Calculated properties

- LiCuPa₂Se₆ (lithium copper protactinium selenide) (P1): r2SCAN+rVV10 magnitude of CQ(Cu) 25.8 MHz, highest NQR transition frequency for Cu 13.7 MHz
- CaAl2Si2-type BaMg₂As₂: r2SCAN+rVV10 magnitude of CQ(Mg) 0.181 MHz, highest NQR transition frequency for Mg 0.054 MHz, electric field gradient Vzz at As -0.46 ×10²¹ V/m², As-site field-gradient asymmetry parameter 0.00, magnitude of CQ(As) 3.45 MHz, highest NQR transition frequency for As 1.72 MHz
- intermetallic Ca₂Au₄Zn₃In (P4̄m2): r²SCAN magnitude of CQ(In) 137 MHz, highest NQR transition frequency for In 22.8 MHz
- Rh₂SnGe (rhodium tin germanide) (Pmmn): r²SCAN magnitude of CQ(Ge) 26.5 MHz, highest NQR transition frequency for Ge 4.31 MHz
- MgCo2B6 (Immm): r²SCAN magnitude of CQ(Co) 26.8 MHz, highest NQR transition frequency for Co 5.19 MHz
- intermetallic RuZn (P4/nmm): r²SCAN magnitude of CQ(Zn) 3.35 MHz, highest NQR transition frequency for Zn 1.00 MHz
- intermetallic ScPdSn₂ (I4/mmm): r²SCAN magnitude of CQ(Pd) 30.4 MHz, highest NQR transition frequency for Pd 9.11 MHz
- RbLi2AsSe4 (I-42m): r2SCAN+rVV10 magnitude of CQ(Li) 0.127 MHz, highest NQR transition frequency for Li 0.064 MHz, electric field gradient Vzz at As -0.085 ×10²¹ V/m², As-site field-gradient asymmetry parameter 0.00, magnitude of CQ(As) 0.643 MHz, highest NQR transition frequency for As 0.321 MHz
- intermetallic NbIrZn (Cmcm): r²SCAN magnitude of CQ(Zn) 25.5 MHz, highest NQR transition frequency for Zn 7.66 MHz
- CuGe (copper germanide) (P6₃/mmc): r²SCAN magnitude of CQ(Ge) 21.1 MHz, highest NQR transition frequency for Ge 3.51 MHz
- Mg₂InSb₂ (magnesium indium antimonide) (P3̄m1): r2SCAN+rVV10 magnitude of CQ(In) 24.2 MHz, highest NQR transition frequency for In 4.03 MHz, electric field gradient Vzz at Sb 3.95 ×10²¹ V/m², Sb-site field-gradient asymmetry parameter 0.00, magnitude of CQ(Sb) 51.8 MHz, highest NQR transition frequency for Sb 15.6 MHz
- MgNiTiO(PO₄)₂ (Pnma): r2SCAN+U magnitude of CQ(Ni) 2.18 MHz, highest NQR transition frequency for Ni 1.25 MHz, electric field gradient Vzz at Ti -3.50 ×10²¹ V/m², Ti-site field-gradient asymmetry parameter 0.38, magnitude of CQ(Ti) 20.9 MHz, highest NQR transition frequency for Ti 4.42 MHz
- Cr₂GeN (R3̄m): r²SCAN magnitude of CQ(Ge) 84.6 MHz, highest NQR transition frequency for Ge 14.1 MHz, electric field gradient Vzz at N -0.68 ×10²¹ V/m², N-site field-gradient asymmetry parameter 0.10, magnitude of CQ(N) 0.338 MHz, highest NQR transition frequency for N 0.262 MHz
- HfZr4TiSi4 (P4/m): r²SCAN magnitude of CQ(Zr) 6.87 MHz, highest NQR transition frequency for Zr 2.05 MHz, electric field gradient Vzz at Ti 0.10 ×10²¹ V/m², Ti-site field-gradient asymmetry parameter 0.00, magnitude of CQ(Ti) 0.584 MHz, highest NQR transition frequency for Ti 0.125 MHz
- intermetallic Ca₂MnAu₄Ga₃ (P4̄m2): r²SCAN magnitude of CQ(Mn) 3.46 MHz, highest NQR transition frequency for Mn 1.04 MHz
- NbVSb4 (Cm): r²SCAN magnitude of CQ(V) 4.77 MHz, highest NQR transition frequency for V 1.02 MHz